DFT results

## tetragonal ZrCo$_4$P$_2$ (P4$_2$/mnm)
r2SCAN meta-GGA results
density: 7.70 g/cm³
energy above competing phases: 73 meV/atom
cohesive energy: 5.17 eV/atom
states at Fermi level: 0.53 per eV per atom

## Nb3VO6 (R-3)
DFT (PBE) results
density: 5.44 g/cm³
energy above competing phases: 2 meV/atom
cohesive energy: 6.83 eV/atom
states at Fermi level: 0.42 per eV per atom